First-principles data

AlBN2 (space group Cm, monoclinic), under biaxial strain of +1% in the (001) plane, other dimensions fixed
functional: rev-vdW-DF2
strain energy Es: 2.925 meV atom⁻¹
half-trace of the in-plane stress tensor (compression negative): 5.199 GPa

SiGe (space group Pmma, orthorhombic), -0.5% equibiaxial strain in (001)
functional: PBE
strain energy Es: 0.517 meV atom⁻¹
half-trace of the in-plane stress tensor (compression negative): -0.728 GPa

antiperovskite Na3OCl, +0.5% equibiaxial strain in (001)
functional: PBEsol
strain energy Es: 0.195 meV atom⁻¹
half-trace of the in-plane stress tensor (compression negative): 0.418 GPa

BeZn2S2Se (space group P3m1, trigonal), under biaxial strain of +3% in the (0001) plane, other dimensions fixed
functional: PET-OMat-S (machine-learned potential)
strain energy Es: 16.49 meV atom⁻¹
half-trace of the in-plane stress tensor (compression negative): 4.238 GPa